## isolated slab with 8 metal-atom layers built from bulk P21/c ZrO$_{2}$ in the (-101) orientation, with 3 NH3 taken up on each face per 35 Å² cell
r2SCAN+rVV10 results
remark: not checked against measurements
surface stress along the cell's 5.23 Å edge (positive if tensile): -0.01 N/m
surface stress perpendicular to the cell's 5.23 Å edge (positive if tensile): 0.77 N/m
magnitude of the shear surface stress along the cell's 5.23 Å edge: 0.02 N/m